DFT results

formula & symmetry & method & formation energy per atom [eV atom⁻¹] \\
\hline
V2PdCu & P4/mmm & r2SCAN & -0.05 \\